First-principles data

bare ruthenium(0001), tricarbonyl(trimethylenemethane)ruthenium adsorbed on a full inhibitor layer of iodoethane (bound by EtI → C2H4* + I* + ½ H2; 2.5 per nm²), less one molecule per cell,, 1.57 nm² cell
functional: transition-state theory on r2SCAN+rVV10
remark: not checked against measurements; the inhibitors move aside, over an unknown barrier; with estimated vibrations
Arrhenius activation energy Ea,des for desorption of the intact molecule, T = 250 °C: 3.49 eV
log10 A (s⁻¹), molecular desorption, 250 °C: 18.2
log10 of the rate coefficient for molecular desorption in s⁻¹ at 150 °C: -23.4
log10 of the rate coefficient for molecular desorption in s⁻¹ at 250 °C: -15.5
log10 of the rate coefficient for molecular desorption in s⁻¹ at 350 °C: -10.1

methylated amorphous SiO2 (a model of SiOCH), with 2.8 Si-CH3 and 1.4 OH per nm², hexanethiol adsorbed, 1.45 nm² cell
functional: transition-state theory on rev-vdW-DF2//r2SCAN+rVV10
remark: not checked against measurements; one patch of a glass that a learned potential made; the slab may have a lower form
Arrhenius activation energy Ea,des for desorption of the intact molecule, T = 250 °C: 0.70 eV
log10 of the rate coefficient for molecular desorption in s⁻¹ at 150 °C: 9.3
log10 of the rate coefficient for molecular desorption in s⁻¹ at 250 °C: 11.0
log10 of the rate coefficient for molecular desorption in s⁻¹ at 350 °C: 12.0
log10 of the rate coefficient for molecular desorption in s⁻¹ at 450 °C: 12.8

bare tungsten(110), dicarbonyl(methylcyclopentadienyl)(nitrosyl)molybdenum adsorbed on a full inhibitor layer of acetylacetone (enol) (bound by Hacac → C5H7O2* + ½ H2; 2.7 per nm²), less one molecule per cell,, 1.48 nm² cell
functional: transition-state theory on optB88-vdW//r2SCAN+rVV10
remark: not checked against measurements; the adsorbed molecule has taken so much charge that it has all but reacted; with estimated vibrations
Arrhenius activation energy Ea,des for desorption of the intact molecule, T = 250 °C: 5.71 eV
log10 of the rate coefficient for molecular desorption in s⁻¹ at 150 °C: -46.0
log10 of the rate coefficient for molecular desorption in s⁻¹ at 250 °C: -32.9
log10 of the rate coefficient for molecular desorption in s⁻¹ at 350 °C: -24.1

TiN (100), bare, bis(ethylcyclopentadienyl)ruthenium adsorbed on a full inhibitor layer of benzotriazole (bound by benzotriazole → C6H4N3* + ½ H2; 5.0 per nm²), less one molecule per cell,, 1.78 nm² cell
functional: transition-state theory on optB88-vdW//r2SCAN+rVV10
remark: not checked against measurements; with estimated vibrations
Arrhenius activation energy Ea,des for desorption of the intact molecule, T = 250 °C: 0.71 eV
log10 of the rate coefficient for molecular desorption in s⁻¹ at 150 °C: 9.7
log10 of the rate coefficient for molecular desorption in s⁻¹ at 250 °C: 11.4
log10 of the rate coefficient for molecular desorption in s⁻¹ at 350 °C: 12.5

amorphous Si3N4 surface with 4.3 NH2 nm⁻² and 4.3 NH nm⁻², CF3COOH adsorbed, 1.16 nm² cell
functional: transition-state theory on optB88-vdW//r2SCAN+rVV10
remark: not checked against measurements; one patch of a glass that a learned potential made; the slab has a lower form
Arrhenius activation energy Ea,des for desorption of the intact molecule, T = 250 °C: 0.92 eV
log10 of the rate coefficient for molecular desorption in s⁻¹ at 150 °C: 6.4
log10 of the rate coefficient for molecular desorption in s⁻¹ at 250 °C: 8.6
log10 of the rate coefficient for molecular desorption in s⁻¹ at 350 °C: 10.0
log10 of the rate coefficient for molecular desorption in s⁻¹ at 450 °C: 11.0

bare molybdenum(110), bis(ethylcyclopentadienyl)ruthenium adsorbed on a full inhibitor layer of butanal (bound by butanal → C4H7O* + ½ H2; 5.9 per nm²), less one molecule per cell,, 1.54 nm² cell
functional: transition-state theory on optB88-vdW//r2SCAN+rVV10
remark: not checked against measurements; with estimated vibrations
Arrhenius activation energy Ea,des for desorption of the intact molecule, T = 250 °C: 0.79 eV
log10 of the rate coefficient for molecular desorption in s⁻¹ at 150 °C: 8.8
log10 of the rate coefficient for molecular desorption in s⁻¹ at 250 °C: 10.6
log10 of the rate coefficient for molecular desorption in s⁻¹ at 350 °C: 11.8

amorphous Al2O3 with 7.2 OH/nm², chlorotrimethylsilane adsorbed, 1.11 nm² cell
functional: transition-state theory on ωB97M-V//r2SCAN+rVV10
remark: not checked against measurements; one patch of a glass that a learned potential made; the slab has a lower form
Arrhenius activation energy Ea,des for desorption of the intact molecule, T = 250 °C: 0.64 eV
log10 of the rate coefficient for molecular desorption in s⁻¹ at 150 °C: 8.8
log10 of the rate coefficient for molecular desorption in s⁻¹ at 250 °C: 10.3
log10 of the rate coefficient for molecular desorption in s⁻¹ at 350 °C: 11.3
log10 of the rate coefficient for molecular desorption in s⁻¹ at 450 °C: 12.0

amorphous HfO2 with 6.7 OH per nm², tetrakis(dimethylamido)hafnium adsorbed on a full inhibitor layer of trichloro(propyl)silane (bound by Si(nPr)Cl3 + H* → SiC3H7Cl2* + HCl; 2.5 per nm²), 1.19 nm² cell
functional: transition-state theory on ωB97M-V//r2SCAN+rVV10
remark: not checked against measurements; one patch of a glass that a learned potential made; with estimated vibrations
Arrhenius activation energy Ea,des for desorption of the intact molecule, T = 250 °C: 0.95 eV
log10 of the rate coefficient for molecular desorption in s⁻¹ at 150 °C: 7.8
log10 of the rate coefficient for molecular desorption in s⁻¹ at 250 °C: 9.9
log10 of the rate coefficient for molecular desorption in s⁻¹ at 350 °C: 11.4